DFT results

Task: estimate the r²SCAN on r²SCAN+rVV10 geometries result for an isolated slab with 6 metal-atom layers built from bulk ferroelectric Pca21 ZrO2 in the (101) orientation (polar axis along c, 3 H2O adsorbed on each surface and 1 H⁺ transferred from the positive to the negative surface per 37 Å² cell) (remark: not checked against measurements).
Answer: surface energy (mean of both faces, relative to the crystal and free H2O at 0 K) -0.14 J m⁻², energy with respect to the bulk monoclinic (P21/c) phase and isolated H2O at 0 K -5.6 meV per cation, relative energy of the parent bulk polymorph, referenced to bulk monoclinic P21/c 50.0 meV per cation and E_ads(H2O) per cell vs. the bare slab (negative = favourable) -9.072 eV

Task: estimate the r²SCAN+rVV10 result for a free-standing (110) film of 6 cation layers cut from non-polar orthorhombic (Pbcn) HfO2 (indexed on a 4.9 × 5.7 × 5.2 Å cell, bare) (remark: not checked against measurements).
Answer: surface energy (mean of both faces) 1.82 J m⁻², total energy relative to the bulk m-phase (P21/c) 491.7 meV per cation, relative energy of the parent bulk polymorph, referenced to bulk monoclinic P21/c 120.4 meV per cation and absolute electrostatic potential energy difference between the vacuum regions on either side of the slab 0.00 eV

Task: estimate the LDA on r²SCAN+rVV10 geometries result for an isolated slab with 8 metal-atom layers built from bulk ferroelectric Pca21 Hf0.5Zr0.5O2 in the (101) orientation (polar axis along c, alternating Hf and Zr planes, 1 OH⁻ adsorbed on the positive surface and 1 H⁺ on the negative surface per 37 Å² cell) (remark: not checked against measurements).
Answer: surface energy (mean of both faces, relative to the crystal and free H2O at 0 K) 1.36 J m⁻², energy with respect to the bulk monoclinic (P21/c) phase and isolated H2O at 0 K 432.5 meV per cation, relative energy of the parent bulk polymorph, referenced to bulk monoclinic P21/c 43.3 meV per cation and E_ads per charge pair put on the faces of the bare film by taking up H2O (negative if favourable) -3.217 eV

Q: What does LDA on r²SCAN+rVV10 geometries give for a freestanding anatase-phase (I41/amd) TiO2 nanosheet with (100) faces and 8 cation layers (2×1 in-plane cell, NH takes the place of 4 of the oxygen atoms per 72 Å² of each surface) (remark: not checked against measurements)?
A: The surface energy (mean of both faces, relative to the crystal and free NH3 and H2O at 0 K) is 1.67 J m⁻² and the E_sub per O replaced by NH (referenced to the clean slab, NH3 consumed, H2O formed, negative if favored) is 0.852 eV.

Q: What does r²SCAN+rVV10 give for a free-standing (10-10) film of 12 cation layers cut from α (corundum, R-3c) Al2O3 (indexed on a 4.8 × 4.8 × 13.0 Å cell, with 3 × (O replaced by 2 F) on each face per 62 Å² cell) (remark: not checked against measurements)?
A: The surface energy (mean of both faces, relative to the crystal and free HF and H2O at 0 K) is 0.58 J m⁻², the energy relative to the bulk α (corundum, R-3c) phase and free HF and H2O at 0 K is 93.7 meV per cation, the E(products) − E(reactants) per O replaced by 2 F when the clean slab reacts with HF and liberates H2O is -2.657 eV and the absolute electrostatic potential energy difference between the vacuum regions on either side of the slab is 0.01 eV.